First-principles data

## an isolated pair of neutral Cu and Xe atoms, lowest electronic state found, head-on collision, by centre-of-mass energy
scalar-relativistic r2SCAN results
remark: not checked against measurements
internuclear separation at closest approach for E = 1000 eV: 0.640 Å
internuclear separation at closest approach for E = 3000 eV: 0.458 Å

## two-atom system of uncharged Ru and Bi in free space, lowest state found, impact parameter b = 0, vs. Ecm
scalar-relativistic ωB97M-V results
remark: not checked against measurements; lacks spin-orbit coupling, which matters here
internuclear separation at closest approach for E = 1 eV: 2.034 Å
internuclear separation at closest approach for E = 3 eV: 1.939 Å
internuclear separation at closest approach for E = 10 eV: 1.767 Å
internuclear separation at closest approach for E = 30 eV: 1.547 Å
internuclear separation at closest approach for E = 100 eV: 1.270 Å

## an isolated pair of neutral Rb and Xe atoms, lowest electronic state found, head-on collision, by centre-of-mass energy
scalar-relativistic Hartree-Fock results
remark: not checked against measurements
internuclear separation at closest approach for E = 1 eV: 2.936 Å
internuclear separation at closest approach for E = 3 eV: 2.541 Å
internuclear separation at closest approach for E = 10 eV: 2.116 Å
internuclear separation at closest approach for E = 30 eV: 1.721 Å
internuclear separation at closest approach for E = 100 eV: 1.301 Å
internuclear separation at closest approach for E = 300 eV: 0.976 Å

## an isolated pair of neutral Cu and Sb atoms, lowest electronic state found, head-on collision, by centre-of-mass energy
scalar-relativistic Hartree-Fock results
remark: not checked against measurements
internuclear separation at closest approach for E = 1000 eV: 0.629 Å
internuclear separation at closest approach for E = 3000 eV: 0.4537 Å

## two-atom system of uncharged Ca and Rh in free space, lowest state found, impact parameter b = 0, vs. Ecm
scalar-relativistic PBE0 results
remark: not checked against measurements
internuclear separation at closest approach for E = 1 eV: 1.665 Å
internuclear separation at closest approach for E = 3 eV: 1.587 Å
internuclear separation at closest approach for E = 10 eV: 1.440 Å
internuclear separation at closest approach for E = 30 eV: 1.255 Å
internuclear separation at closest approach for E = 100 eV: 1.016 Å
internuclear separation at closest approach for E = 300 eV: 0.803 Å

## two-atom system of uncharged Sb and La in free space, lowest state found, impact parameter b = 0, vs. Ecm
scalar-relativistic r2SCAN results
remark: not checked against measurements
internuclear separation at closest approach for E = 300 eV: 1.015 Å
internuclear separation at closest approach for E = 1000 eV: 0.743 Å
internuclear separation at closest approach for E = 3000 eV: 0.535 Å

## two-atom system of uncharged Ag and Ta in free space, lowest state found, impact parameter b = 0, vs. Ecm
scalar-relativistic MP2 results
remark: not checked against measurements; lacks spin-orbit coupling, which matters here
internuclear separation at closest approach for E = 1 eV: 2.021 Å
internuclear separation at closest approach for E = 3 eV: 1.895 Å
internuclear separation at closest approach for E = 10 eV: 1.679 Å
internuclear separation at closest approach for E = 30 eV: 1.447 Å
internuclear separation at closest approach for E = 100 eV: 1.187 Å

## two-atom system of uncharged F and Au in free space, lowest state found, impact parameter b = 0, vs. Ecm
scalar-relativistic CCSD(T) results
remark: not checked against measurements
internuclear separation at closest approach for E = 1000 eV: 0.511 Å
internuclear separation at closest approach for E = 3000 eV: 0.3476 Å